*HCO → *CH + *O over Co(0001) | optB88-vdW//rev-vdW-DF2 (remark: the same calculation in rev-vdW-DF2 missed its lab check) | activation energy from the adsorbed reactant: 0.67 eV
the reaction Al(C2H5)Cl* → AlCl* + C2H5* on Al-terminated θ-CuAl2(001) | rev-vdW-DF2 (remark: this method missed its lab check) | activation energy from the adsorbed reactant: 0.57 eV
reaction AlBrCl₃(a) → AlCl₃(a) + Br(a) on Al-terminated γ-TiAl(110) | r2SCAN+rVV10//rev-vdW-DF2 (remark: the same calculation in rev-vdW-DF2 missed its lab check; the slab's lower magnetic state isn't used) | activation energy from the adsorbed reactant: 0.92 eV
reaction C6H6* → cyclo[CCHCHCHCHCH]* + H* on Si-terminated Mo3Si(110) | optB88-vdW//rev-vdW-DF2 (remark: the same calculation in rev-vdW-DF2 missed its lab check) | activation energy from the adsorbed reactant: 1.09 eV | transition-state energy relative to the gas-phase reactant: 0.48 eV
CH₃OH* dissociation into CH₃* and OH* on Ir(211) | r2SCAN+rVV10//rev-vdW-DF2 (remark: the same calculation in rev-vdW-DF2 missed its lab check) | activation energy from the adsorbed reactant: 1.60 eV | transition-state energy relative to the gas-phase reactant: 0.49 eV
Al(C₂H₅)F* → Al(C₂H₅)* + F* on Al/Ir-terminated IrAl(110) | r2SCAN+rVV10//rev-vdW-DF2 (remark: the same calculation in rev-vdW-DF2 missed its lab check) | activation energy from the adsorbed reactant: 1.04 eV
Al(CH₃)₂ClF(ads) → Al(CH₃)₂Cl(ads) + F(ads) on Al-terminated Al₃Ta(110) | rev-vdW-DF2 (remark: this method missed its lab check; the barrier may be too low, as DFT didn't follow the whole path) | activation energy from the adsorbed reactant: 1.02 eV
reaction Ru(cymene)* → Ru(cyclo[C(C(CH3)2)CHCHC(CH3)CHCH])* + H* on Ru(10-11), cymene: p-cymene | rev-vdW-DF2 (remark: this method missed its lab check) | activation energy from the adsorbed reactant: 0.75 eV
reaction Ti(N(CH3)2)2(HCl)(NH)* → Ti(N(CH3)2)2(NH)* + HCl* on N/Ti-terminated TiN(100) | optB88-vdW//rev-vdW-DF2 (remark: the same calculation in rev-vdW-DF2 missed its lab check; only an estimate, as no saddle converged; a reactant or product has no intact minimum; further bonds break past the saddle) | activation energy from the adsorbed reactant: 0.23 eV
formation of 2 bromine adatoms from adsorbed Br₂ on silicon-terminated tetragonal MoSi₂(112) | RPBE//rev-vdW-DF2 (remark: the path may rise further; only an estimate, as no saddle converged) | activation energy from the adsorbed reactant: 0.03 eV | transition-state energy relative to the gas-phase reactant: -0.98 eV
CH₃CH₂CH₂(ads) → CH₃CH₂CH(ads) + H(ads) on Si-terminated TaSi₂(101̄2) | r2SCAN+rVV10//rev-vdW-DF2 (remark: the same calculation in rev-vdW-DF2 missed its lab check) | activation energy from the adsorbed reactant: 0.87 eV
SiH₂F₂* dissociation to SiHF₂* + H* on Ni-terminated δ-Ni₂Si(100) (cell axes ordered b < a < c) | optB88-vdW//rev-vdW-DF2 (remark: the same calculation in rev-vdW-DF2 missed its lab check; it probably has a faster way to split) | activation energy from the adsorbed reactant: 0.11 eV | transition-state energy relative to the gas-phase reactant: -1.52 eV